First-principles data

BaY2Si2O7F2 (P-1), La on Ba's site, in the growth that favours it most
functional: r2SCAN with HSE06 band edges
formation energy in the +1 charge state with the Fermi level at the valence band maximum: -3.95 eV
formation energy in the 0 charge state with the Fermi level at the valence band maximum: 1.60 eV
formation energy in the -1 charge state with the Fermi level at the valence band maximum: 7.82 eV
formation energy in the -2 charge state with the Fermi level at the valence band maximum: 14.09 eV
formation energy in the -3 charge state with the Fermi level at the valence band maximum: 20.97 eV